First-principles data

- (0 0 1) VTiGe surface in Pnma, No. 62, 8.0 Å film: DFT (r2SCAN) surface energy per unit area 2.48 J/m2
- Pd4Se3S5 in P3m1, No. 156: HSE06+D3(BJ) electronic density of states near the Fermi level (within about 0.4 eV) 0.245 states/eV per atom, mixing energy relative to PdSe2 and PdS2 in the P-3m1 structure 3.618 meV atom⁻¹
- (0001) Pd2Se3 surface in R-3c, No. 167, 10.9 Å film: OFR2 electronic density of states near the Fermi level (within about 0.4 eV) 0.506 states/eV per atom
- Pt2BaAs2 in I4/mmm, No. 139, neutral vacant Ba site, 25-atom cell: BEEF-vdW electronic density of states near the Fermi level (within about 0.4 eV) 0.403 states/eV per atom
- TaPt3TeSe7, atomically thin sheet: hybrid DFT (HSE06) electronic density of states near the Fermi level (within about 0.4 eV) 0.294 states/eV per atom
- V5Au in P2/m: DFT-PBEsol (remark: doubtful: it relaxed to a cell whose proportions differ from the given one's by over 8%) cell volume per atom 13.5 Å3/atom
- pseudowollastonite-type strontium metasilicate: vdW-DF-C09 theoretical widest DOS gap near the Fermi level EF 4.708 eV, theoretical E_gap (HOMO-LUMO) 4.708 eV
- TaWGe in P-62m, (10-10) surface, 12.2 Å film: hybrid DFT (HSE06) (remark: doubtful: it includes the strain energy of another functional's geometry) surface energy per unit area 2.67 J/m2
- GeBi2Te4 in R-3m, No. 166, Ca atom occupying a Bi lattice site, 1 in 8: mBEEF theoretical widest DOS gap near the Fermi level EF 0.833 eV, theoretical E_gap (HOMO-LUMO) 0.000 eV; vs experiment: undoped GeBi2Te4 (R-3m): band gap = 0.18 eV
- CoRuMo2Ta4 in R-3m, No. 166: r2SCAN+rVV10 electronic density of states near the Fermi level (within about 0.4 eV) 0.401 states/eV per atom, spin polarization around the Fermi energy 27.62 %, maximum site-projected spin moment 1.514 Bohr magnetons
- (1 1 0) Au6PdMg surface in Fmmm, No. 69, 4.7 Å film: PET-OMAD-S (machine-learned potential) surface energy per unit area 1.01 J/m2
- AlNi4Ca2Si3 in C222, No. 21, Sb atom occupying a Si lattice site (4-fold site), 1 in 9: hybrid DFT (HSE06) (remark: doubtful: the cells may differ in a second way, such as a distortion that only some of them made, so their differences needn't come from the stated change) ΔE_sub -0.16 eV
- half-Heusler HfIrSb in F-43m, Y substituting for Hf, 1 in 16: DFT-PBEsol theoretical widest DOS gap near the Fermi level EF 1.015 eV, theoretical E_gap (HOMO-LUMO) 0.000 eV
- V2NbTaO6 in R3, No. 146: DFT (r2SCAN) electronic density of states near the Fermi level (within about 0.4 eV) 0.279 states/eV per atom, spin polarization around the Fermi energy -48.65 %, maximum site-projected spin moment 2.040 Bohr magnetons
- D022 niobium trialuminide: rev-vdW-DF2 electronic density of states near the Fermi level (within about 0.4 eV) 0.181 states/eV per atom
- Sn3Ge11Si2 in P3m1, No. 156, In atom occupying a Sn lattice site (site 1 of 3), 1 in 9: DFT-PBEsol (remark: doubtful) total magnetic moment per cell 0.161 Bohr magnetons, maximum site-projected spin moment 0.015 Bohr magnetons
- B27 CuY, neutral vacant Cu site, 32-atom cell, Cu-rich: r2SCAN+rVV10 defect formation energy 1.04 eV
- (10-10) PdCrP surface in P-62m, No. 189, 10.9 Å film: hybrid DFT (HSE06) work function φ 4.41 eV
- (0 1 0) Al4RuMo surface in Cmmm, No. 65, 8.5 Å film: LDA (VWN) electronic density of states near the Fermi level (within about 0.2 eV) 0.280 states/eV per atom
- TiAl3 (titanium trialuminide) in I4/mmm, No. 139, Fe atom occupying an Al lattice site (site 2 of 5), 8.33% Fe: DFT (r2SCAN) electronic density of states near the Fermi level (within about 0.4 eV) 0.424 states/eV per atom, spin polarization around the Fermi energy 1.37 %, total magnetic moment per cell 2.109 Bohr magnetons, maximum site-projected spin moment 2.571 Bohr magnetons
- Cu4Ge in I4/m, No. 87: r2SCAN+SOC cell volume per atom 12.2 Å3/atom
- (1 1 0) MoTa surface in Pmmm, No. 47, 11.7 Å film: BEEF-vdW (remark: doubtful: it includes the strain energy of another functional's geometry) surface energy per unit area 3.05 J/m2
- AlB2-type zirconium boride in P6/mmm, No. 191, Fe atom occupying a Zr lattice site, 1 in 8: DFT (r2SCAN) lattice parameter a 3.141 angstrom, c-axis lattice parameter 3.544 angstrom, ⟨dNN⟩ (dopant site, 12-fold coordination) 2.515 angstrom, change in average atomic volume -1.869 %
- Hf2SiAsTe2 in P-4m2, No. 115, atomically thin sheet, 1 layer: DFT (r2SCAN) electronic density of states near the Fermi level (within about 0.2 eV) 0.206 states/eV per atom
- Heusler FeCo2Ge in Fm-3m, Pt substituting for Ge, 25% Pt: DFT-PBEsol lattice parameter a 5.671 angstrom, ⟨dNN⟩ (dopant site, 8-fold coordination) 2.530 angstrom, change in average atomic volume 1.147 %
- ScKTe4 in P4/nbm, No. 125: DFT-PBEsol C33 38.04 GPa, C44 11.90 GPa, Poisson's ratio from the Hill-averaged bulk and shear moduli 0.265, longitudinal wave velocity of the polycrystalline aggregate 3.245 km/s, polycrystalline transverse sound velocity 1.836 km/s, Debye characteristic temperature from elastic data 193.3 K
- CaSr2I6, Te atom occupying an I lattice site (next to 2 Ca and 1 Sr) in a sheet, 1 in 18: TASK total magnetic moment per cell 1 Bohr magnetons, maximum site-projected spin moment 0.458 Bohr magnetons
- Rh2Ca2As in P-1, No. 2, Bi atom occupying an As lattice site, 1 in 6: PET-OMat-S (machine-learned potential) ΔE_sub 1.07 eV
- Ti2Cr2AlC3 in P63/mmc: AM05 electronic density of states near the Fermi level (within about 0.4 eV) 0.582 states/eV per atom, spin polarization around the Fermi energy 20.88 %, maximum site-projected spin moment 1.107 Bohr magnetons
- Al3Co3VNb2Li3 in Cc, No. 9: DFT-PBEsol GH 86.65 GPa, VRH Young's modulus 214.6 GPa, highest phonon frequency at q = 0 for the cell used in the calculation 517.5 1/cm, Poisson's ratio from the Hill-averaged bulk and shear moduli 0.238, longitudinal wave velocity of the polycrystalline aggregate 6.725 km/s, polycrystalline transverse sound velocity 3.943 km/s
- Sn2ZrSe6 in R-3, No. 148, atomically thin sheet, 2 layers: DFT (r2SCAN) EA 5.79 eV
- 4Hb-tantalum disulphide, Mg atom occupying a Ta lattice site (site 1 of 2), 1 in 12: rVV10 electronic density of states near the Fermi level (within about 0.4 eV) 0.471 states/eV per atom